DFT results

TaNbO5 (P1) by DFT-PBEsol => formation energy referenced to the Cm phases of Ta2O5 and Nb2O5 4.617 meV atom⁻¹